Computed values

formula	case	functional	remark	core-level Si 2p binding energy (from the valence band maximum of Si, calibrated to one measured line) [eV]
SiO2 on Si(001) under 1.5% biaxial compression	mean line of the regular Si atoms inside the amorphous SiO2 in a stack	HSE06 ΔSCF	one small model of the interface; includes this model's interface dipole	103.37